Computed values

orthorhombic ZnSiN2 (space group Pna21) (at 5 GPa) was studied in PBE (remark: doubtful: it includes the strain energy of another functional's geometry), where its enthalpy relative to the R3m structure equals -317.1 meV/atom.